NaLi2Cu2P2 (P6_3mc) / r2SCAN / smallest eigenvalue of the plasma frequency tensor: 0.25 eV / fraction of incident solar radiation absorbed by a flat surface: 54 % / plasmonic FOM (−Re ε/Im ε) at 633 nm: 0.00 / reflectance (633 nm): 12 % / visible light transmittance of a film 10 nm thick: 64 % / ΔR between polarizations at 633 nm: 18 points
CdSb8As (R-3m) / r²SCAN+rVV10 / smallest eigenvalue of the plasma frequency tensor: 6.66 eV / mean interband contribution to Im ε between 800 and 2500 nm: 86.7
KBi (P4/mmm) / r2SCAN / smallest eigenvalue of the plasma frequency tensor: 1.88 eV / fraction of incident solar radiation absorbed by a flat surface: 30 % / plasmonic FOM (−Re ε/Im ε) at 1550 nm: 6.14 / reflectance (1550 nm): 68 % / ΔR between polarizations at 1550 nm: 86 points / ratio of the second-largest to the largest principal plasma energy: 1
YNiSi (I4_1md), wavelength: 633, thickness: 10 / PBEsol / smallest eigenvalue of the plasma frequency tensor: 3.96 eV / ratio of the second-largest to the largest principal plasma energy: 1 / reflectance (633 nm): 62 % / plasmonic FOM (−Re ε/Im ε) at 633 nm: 0.58 / L* colour parameter: 80 / color coordinate a*: -3
LuHCl (R-3m) / r²SCAN+rVV10 / smallest eigenvalue of the plasma frequency tensor: 0.42 eV / fraction of incident solar radiation absorbed by a flat surface: 72 % / plasmonic FOM (−Re ε/Im ε) at 633 nm: 0.00 / reflectance (633 nm): 25 % / visible light transmittance of a film 10 nm thick: 54 % / ΔR between polarizations at 633 nm: 7 points
CaMoPt (F-43m), wavelength: 633, thickness: 10 / PBE / smallest eigenvalue of the plasma frequency tensor: 3.06 eV / optical transmission window width above the lowest-energy plasmon: 0.00 eV / reflectance (633 nm): 51 % / plasmonic FOM (−Re ε/Im ε) at 633 nm: 0.21 / L* colour parameter: 74 / color coordinate a*: 4
Ba2ZnH2 (I4/mmm) / r²SCAN+rVV10 / smallest eigenvalue of the plasma frequency tensor: 1.95 eV / fraction of incident solar radiation absorbed by a flat surface: 60 % / plasmonic FOM (−Re ε/Im ε) at 633 nm: 0.00 / reflectance (633 nm): 28 %
Sr2CaCd2 (I4/mmm), wavelength: 633, thickness: 10 / PBEsol / smallest eigenvalue of the plasma frequency tensor: 3.37 eV / ratio of the second-largest to the largest principal plasma energy: 1 / reflectance (633 nm): 65 % / plasmonic FOM (−Re ε/Im ε) at 633 nm: 1.15 / L* colour parameter: 78 / color coordinate a*: 11
NaLi5Sn2 (R3m) / r2SCAN / smallest eigenvalue of the plasma frequency tensor: 4.32 eV / fraction of incident solar radiation absorbed by a flat surface: 40 % / plasmonic FOM (−Re ε/Im ε) at 633 nm: 0.37 / reflectance (633 nm): 28 % / ΔR between polarizations at 633 nm: 3 points / ratio of the second-largest to the largest principal plasma energy: 1
CaSbTe2 (P4/mmm), wavelength: 800, thickness: 10 / PBEsol / smallest eigenvalue of the plasma frequency tensor: 6.64 eV / reflectance (800 nm): 88 % / plasmonic FOM (−Re ε/Im ε) at 800 nm: 4.42 / L* colour parameter: 78 / color coordinate a*: -1 / b* component in CIE L*a*b* color space: 15
K3TiPt2 (P-3m1), wavelength: 633, thickness: 10 / PBEsol / smallest eigenvalue of the plasma frequency tensor: 2.20 eV / ratio of the second-largest to the largest principal plasma energy: 1 / reflectance (633 nm): 46 % / plasmonic FOM (−Re ε/Im ε) at 633 nm: 0.34 / L* colour parameter: 68 / color coordinate a*: 1
Li2ZnIn2 (I41/amd) / r2SCAN / smallest eigenvalue of the plasma frequency tensor: 5.65 eV / fraction of incident solar radiation absorbed by a flat surface: 28 % / plasmonic FOM (−Re ε/Im ε) at 250 nm: 1.54 / reflectance (250 nm): 68 % / visible light transmittance of a film 10 nm thick: 67 % / ΔR between polarizations at 250 nm: 0 points